Calculations on a neutral Ga vacancy (site 5 of 5) in InGa5PSb5 (space group P3m1) (36-atom cell) with r2SCAN+rVV10 (remark: doubtful: the moment doesn't fit the electron count, so bands are partly filled on this k-mesh) yield a total spin magnetic moment of the cell of 0.758 μ_B and a maximum local spin moment of 0.095 μ_B.